DFT results

Calculations on a neutral V_Ga center (site 3 of 3) in monoclinic Ga3AlN3P [Pm] (32-atom cell) with r²SCAN+rVV10 yield a net spin moment of the cell of 1 μB and a largest spin moment on one atom of 0.318 μB. With rVV10, we obtain for a neutral V_H center (site 3 of 3) in monoclinic LiH3NI [P21] (24-atom cell) a net spin moment of the cell of 1 μB. With DFT (r2SCAN), we obtain for vanadium replacing tin in chalcopyrite zinc tin antimonide (1 in 8) (remark: doubtful: the moment doesn't fit the electron count, so bands are partly filled on this k-mesh) a net spin moment of the cell of 1.75 μB and a largest spin moment on one atom of 2.169 μB. With DFT (PBEsol), we obtain for an Y_Ba center in rhombohedral Ba2LaRuO6 [R-3] (1 in 6) (remark: not the ground state) a net spin moment of the cell of 8 μB and a largest spin moment on one atom of 1.526 μB. With DSH, we obtain for a Ni_W center in 2H-tungsten ditelluride (1 in 8) (remark: doubtful: the moment doesn't fit the electron count, so bands are partly filled on this k-mesh) a net spin moment of the cell of 1 μB and a largest spin moment on one atom of 1.077 μB. With DFT (PBEsol), we obtain for a neutral Li_Th center in monoclinic Li2ThTl2S4 [C2/m] (36-atom cell) (remark: doubtful) a net spin moment of the cell of 0.166 μB and a largest spin moment on one atom of 0.024 μB. With OFR2, we obtain for Ge substituting for V in YVO4 [I41/amd] (1 in 6) a net spin moment of the cell of 1 μB and a largest spin moment on one atom of 0.158 μB. Calculations on a Zr_In center (site 2 of 2) in triclinic InTeH [P1] (1 in 8) with r²SCAN+D3(BJ) yield a net spin moment of the cell of 1 μB and a largest spin moment on one atom of 0.432 μB. Calculations on a Fe_Si center in orthorhombic copper metasilicate [Pmma] (1 in 6) with DFT (r2SCAN) (remark: not the ground state) yield a net spin moment of the cell of 10 μB and a largest spin moment on one atom of 3.803 μB. Calculations on a neutral V_As center in trigonal B3P2As [P3m1] (24-atom cell) with N12 (remark: doubtful: the cell, or its vacuum, may be too small for this result) yield a net spin moment of the cell of 0.999 μB and a largest spin moment on one atom of 0.305 μB. With DFT (r2SCAN), we obtain for a H_O center (site 5 of 5) in orthorhombic barium titanate [C2221] (1 in 18) a net spin moment of the cell of 0.936 μB and a largest spin moment on one atom of 0.309 μB. Calculations on a La_Mo center in molybdenite (molybdenum disulfide) [P63/mmc] (1 in 8) with HLE16 (remark: doubtful) yield a net spin moment of the cell of 2.997 μB. Calculations on a neutral V_Au center in rhombohedral Sr4AuN2I [R-3m] (32-atom cell) with DFT-LDA (remark: doubtful: a missing or small moment may come from starting with too little spin, or none) yield a net spin moment of the cell of 0.000 μB and a largest spin moment on one atom of 0.000 μB. Calculations on a B_C center (site 3 of 3) in rhombohedral Si3C [R3] (1 in 12) with DFT (PBEsol) (remark: doubtful) yield a net spin moment of the cell of 0.383 μB and a largest spin moment on one atom of 0.020 μB. Calculations on a Ge_P center in monoclinic In3N2P [Cc] (1 in 6) with hybrid DFT (HSE06) (remark: doubtful) yield a net spin moment of the cell of 0.000 μB and a largest spin moment on one atom of 0.000 μB. With DFT-LDA, we obtain for a neutral Y_Zn center in tetragonal Y2FeZnC [P4/mmm] (30-atom cell) (remark: doubtful) a net spin moment of the cell of 0.003 μB. With DFT (r2SCAN), we obtain for a Cl_O center in rhombohedral Sr4IrO6 [R-3c] (8.33% Cl) a net spin moment of the cell of 1 μB and a largest spin moment on one atom of 0.505 μB. With DFT (r2SCAN), we obtain for a Ga_Si center in wurtz-stannite Cu2FeSiS4 (1 in 4) (remark: doubtful: the moment doesn't fit the electron count, so bands are partly filled on this k-mesh) a net spin moment of the cell of 16.85 μB and a largest spin moment on one atom of 3.398 μB. Calculations on an In_Mo center in wolframite-type magnesium molybdate (1 in 4) with DFT (r2SCAN) yield a net spin moment of the cell of 3 μB and a largest spin moment on one atom of 0.787 μB. Calculations on a neutral Zr vacancy in a sheet of Hf2ZrS4Se2 (36-atom cell) with SCAN (remark: doubtful: the moment doesn't fit the electron count, so bands are partly filled on this k-mesh) yield a net spin moment of the cell of 1 μB and a largest spin moment on one atom of 0.219 μB. With r²SCAN+D3(BJ), we obtain for a Sr_Sc center in rhombohedral ScCuO2 (1 in 7) a net spin moment of the cell of 1 μB and a largest spin moment on one atom of 0.136 μB. With DFT (r2SCAN), we obtain for As substituting for S (next to 2 Hg and 2 Zn) in HgZn2S3 [Cm] (1 in 15) a net spin moment of the cell of 0.999 μB and a largest spin moment on one atom of 0.233 μB. Calculations on Ge substituting for P in BaThP2O8 [C2/c] (1 in 8) with r²SCAN+D3(BJ)-ATM yield a net spin moment of the cell of 1 μB and a largest spin moment on one atom of 0.595 μB. Calculations on a neutral V_Al center in tetragonal MgAl2GeN4 [I-42m] (40-atom cell) with SCAN yield a net spin moment of the cell of 3 μB and a largest spin moment on one atom of 0.474 μB. Calculations on a Cu_Ag center in triclinic AgSe2O5 [P-1] (1 in 4) with DFT-LDA yield a net spin moment of the cell of 0.012 μB and a largest spin moment on one atom of 0.007 μB. With DFT (r2SCAN), we obtain for vanadium replacing manganese (next to 4 Co and 4 Mn) in cubic Mn2CoAl [F-43m] (1 in 16) (remark: doubtful) a net spin moment of the cell of 62 μB and a largest spin moment on one atom of 3.768 μB. With HLE16, we obtain for a neutral V_Be center (site 2 of 3) in trigonal Be3HgZn2Te6 [P3m1] (36-atom cell) (remark: doubtful: the moment doesn't fit the electron count, so bands are partly filled on this k-mesh) a net spin moment of the cell of 1.559 μB and a largest spin moment on one atom of 0.220 μB. Calculations on a Pb_In center in monoclinic In2V2O7 [C2/m] (12.5% Pb) with EV93 yield a net spin moment of the cell of 6.999 μB and a largest spin moment on one atom of 1.030 μB. Calculations on a Ru_Cu center in chalcopyrite CuBS2 (1 in 10) with DFT (PBEsol) yield a net spin moment of the cell of 1 μB and a largest spin moment on one atom of 0.495 μB. With DFT (r2SCAN), we obtain for an Ag_Nb center in monoclinic gadolinium niobate [C2/c] (1 in 4) a net spin moment of the cell of 28 μB and a largest spin moment on one atom of 6.919 μB. Calculations on a N_O center (site 8 of 9) in triclinic La4Y2O9 [P1] (1 in 18) with mTASK yield a net spin moment of the cell of 1 μB and a largest spin moment on one atom of 0.602 μB. Calculations on Pb substituting for In in InAsO4 [Cmcm] (1 in 8) with DFT (PBEsol) yield a net spin moment of the cell of 0.926 μB and a largest spin moment on one atom of 0.170 μB.